First-principles data

r2SCAN run on Mo in Im-3m, Al-C pair (Al on Mo's site and interstitial C), 108-site supercell, 3.53 Å apart, sharing 2 host neighbours, C beside 6 Mo finished: closest C-Mo contact = 1.95 Å